DFT results

Within PBEsol against the same mixture relaxed again, Lu5W2N5 (I4/mmm) (compare: mixture) is found to have a PBEsol energy relative to the mixture of competing phases of 64 meV per atom.
Within PBEsol against the same mixture, Tb6Mg23 (Fm-3m) (compare: mixture) is found to have a PBEsol energy relative to the mixture of competing phases of 31 meV per atom.
Within PBEsol against the same mixture relaxed again, Sr3Y8CuF32 (Cm) (compare: mixture) is found to have a PBEsol energy relative to the mixture of competing phases of 45 meV per atom.
Within PBEsol against the same mixture relaxed again, Hf5Si3 (P6_3/mcm) (compare: mixture) is found to have a PBEsol energy relative to the mixture of competing phases of 34 meV per atom.
Within PBEsol against the same mixture, Zr2Ni2Sn (P4/mbm) (compare: mixture) is found to have a PBEsol energy relative to the mixture of competing phases of 14 meV per atom.
Within PBEsol against the same mixture relaxed again, Mo20FeSi42 (P2) (compare: mixture) is found to have a PBEsol energy relative to the mixture of competing phases of 47 meV per atom.
Mn2TiSi4O12 (P-1) (compare: mixture) was studied in PBEsol against the same mixture relaxed again, where its PBEsol energy relative to the mixture of competing phases equals 46 meV per atom.
Within PBEsol against the same mixture, chalcopyrite BeSiP2 (compare: mixture) is found to have a PBEsol energy relative to the mixture of competing phases of -134 meV per atom.
Within PBEsol against the same mixture relaxed again, Ti5Ta3N8 (Im-3m) (compare: mixture) is found to have a PBEsol energy relative to the mixture of competing phases of 78 meV per atom.
Within PBEsol against the same mixture relaxed again, MnSiAs2O6 (P-1) (compare: mixture) is found to have a PBEsol energy relative to the mixture of competing phases of 9 meV per atom.
Within PBEsol against the same mixture relaxed again, InSnI4 (P1) (compare: mixture) is found to have a PBEsol energy relative to the mixture of competing phases of 45 meV per atom.
Within PBEsol against the same mixture relaxed again, Mg3WO6 (R-3) (compare: mixture) is found to have a PBEsol energy relative to the mixture of competing phases of 29 meV per atom.
Within PBEsol against the same mixture relaxed again, ZrRh3Au2 (P-3m1) (compare: mixture) is found to have a PBEsol energy relative to the mixture of competing phases of 28 meV per atom.
Within PBEsol against the same mixture relaxed again, Cs2Sc5Th3As4Te6 (R-3m) (compare: mixture) is found to have a PBEsol energy relative to the mixture of competing phases of 34 meV per atom.
Ta3Ru8Sn5 (P4/mmm) (compare: mixture) was studied in PBEsol against the same mixture relaxed again, where its PBEsol energy relative to the mixture of competing phases equals 32 meV per atom.
HfNiB2 (Cmcm) (compare: mixture) was studied in PBEsol against the same mixture relaxed again, where its PBEsol energy relative to the mixture of competing phases equals 49 meV per atom.
BaMgIr (P4/nmm) (compare: mixture) was studied in PBEsol against the same mixture relaxed again, where its PBEsol energy relative to the mixture of competing phases equals 48 meV per atom.
Within PBEsol against the same mixture relaxed again, Sc2NiGe6 (Cmmm) (compare: mixture) is found to have a PBEsol energy relative to the mixture of competing phases of -23 meV per atom.
Within PBEsol against the same mixture relaxed again, Mg2SnTe4 (I-4) (compare: mixture) is found to have a PBEsol energy relative to the mixture of competing phases of 85 meV per atom.
Within PBEsol against the same mixture relaxed again, KCrP (P4/nmm) (compare: mixture) is found to have a PBEsol energy relative to the mixture of competing phases of -30 meV per atom.
FGaT (P6_3/mmc) (compare: mixture) was studied in PBEsol against the same mixture relaxed again, where its PBEsol energy relative to the mixture of competing phases equals -27 meV per atom.
TbLuBr3 (C2/m) (compare: mixture) was studied in PBEsol against the same mixture relaxed again, where its PBEsol energy relative to the mixture of competing phases equals 45 meV per atom.
Within PBEsol against the same mixture relaxed again, Mn2WSi (Fm-3m) (compare: mixture) is found to have a PBEsol energy relative to the mixture of competing phases of -66 meV per atom.
Within PBEsol against the same mixture relaxed again, TiFeSb (F-43m) (compare: mixture) is found to have a PBEsol energy relative to the mixture of competing phases of -62 meV per atom.